DFT results

La₈Sn₅Bi (space group No. 82); r2SCAN; G 26.7 GPa; Young's modulus of elasticity 68.0 GPa; Poisson's ratio ν 0.27; volumetric mass density 6.65 g cm⁻³; bulk modulus B 49.4 GPa; universal anisotropy factor AU 0.18
Li2PuBr6 (space group P-31c); r2SCAN+rVV10; distance between the nearest lithium and bromine atoms 2.74 Å; distance between the nearest plutonium and bromine atoms 2.76 Å
Rh₂PdB₂ (space group No. 9); r2SCAN; G 60.1 GPa; Young's modulus of elasticity 165 GPa; Poisson's ratio ν 0.37; volumetric mass density 9.77 g cm⁻³; bulk modulus B 213 GPa; universal anisotropy factor AU 1.1
Y2AsP (space group R-3m); r2SCAN; ε′(633 nm) 8.0; imaginary part of the dielectric constant at a wavelength of 633 nm 10